| Crystal | Space group | Method | Result |
|---|---|---|---|
| Rb2HfBr4I2 | C2/m, No. 12 | r2SCAN | mean distance from Rb to its 12 nearest neighbours 3.945 Å |
| CsRbK2Cd4As4 | C2/m | PBEsol | mean distance from Rb to its 12 nearest neighbours 3.808 Å; mean distance from Cs to its 12 nearest neighbours 3.817 Å |